1. electron-attachment-induced NSi2H6 loss from gas-phase GeCl3(NSi2H6) giving GeCl3⁻: PBE0-D3(BJ)//ωB97X-D3(BJ) (remark: not checked against measurements) minimum energy thermochemically required for the reaction at 0 K -0.06 eV
2. gas-phase dissociative electron attachment e⁻ + phenol → Ph + OH⁻: CCSD(T)//ωB97X-D3(BJ) (remark: not checked against measurements) minimum energy thermochemically required for the reaction at 0 K 2.95 eV
3. the gas-phase dissociative ionization e⁻ + GeCl2(NMe3) → GeCl(NMe3)⁺ + Cl + 2 e⁻: ωB97M-V//ωB97X-D3(BJ) (remark: not checked against measurements) minimum energy thermochemically required for the reaction at 0 K 10.13 eV
4. gas-phase dissociative electron attachment e⁻ + SiH3(OtBu) → SiH2(OtBu)⁻ + H: ωB97M-V//ωB97X-D3(BJ) (remark: not checked against measurements) minimum energy thermochemically required for the reaction at 0 K 2.62 eV
5. dissociative electron ionisation of an isolated BiI molecule into Bi⁺, neutral I and 2 outgoing electrons: r²SCAN-D4//ωB97X-D3(BJ) (remark: not checked against measurements; an atom's spin-orbit lowering may be too small) minimum energy thermochemically required for the reaction at 0 K 9.68 eV
6. dissociative attachment process e + TaCl2(NH2) → Cl⁻ + TaCl(NH2) in the gas phase: B2GP-PLYP-D3(BJ)//ωB97X-D3(BJ) (remark: not checked against measurements; a ground state's spin is unsure) minimum energy thermochemically required for the reaction at 0 K 1.45 eV
7. reaction FeH2(CO)4(g) + e⁻ → FeH(CO)4⁺(g) + H(g) + 2e⁻: r²SCAN-D4//ωB97X-D3(BJ) (remark: not checked against measurements) minimum energy thermochemically required for the reaction at 0 K 11.18 eV
8. the gas-phase dissociative ionization e⁻ + LuOCl → LuCl + O⁺ + 2 e⁻: ωB97M-V//ωB97X-D3(BJ) (remark: not checked against measurements) minimum energy thermochemically required for the reaction at 0 K 19.20 eV
9. reaction AsH2Br(g) + e⁻ → AsH2⁺(g) + Br⁻(g) + e⁻: PBE0-D3(BJ)//ωB97X-D3(BJ) (remark: not checked against measurements) minimum energy thermochemically required for the reaction at 0 K 8.87 eV
10. electron attachment to an isolated Ga(SH)3 molecule with dissociation into neutral Ga(SH)2 and the SH⁻ anion: CCSD(T)//ωB97X-D3(BJ) (remark: not checked against measurements) minimum energy thermochemically required for the reaction at 0 K 1.24 eV
11. gas-phase dissociative ionization e⁻ + AlH(OtBu) → AlH⁺ + OtBu + 2 e⁻: r²SCAN-D4//ωB97X-D3(BJ) (remark: not checked against measurements) minimum energy thermochemically required for the reaction at 0 K 11.67 eV
12. gas-phase dissociative electron attachment e⁻ + SiH2(NMe3) → SiH(NMe3)⁻ (as loosely held pieces) + H: CCSD(T)//ωB97X-D3(BJ) (remark: not checked against measurements; a ground state's spin is unsure) minimum energy thermochemically required for the reaction at 0 K 3.25 eV